rhombohedral Pb2SSe [R-3m], As-for-S substitution, 1 in 7
functional: PET-OMAD-S (machine-learned potential)
substitution energy: 1.30 eV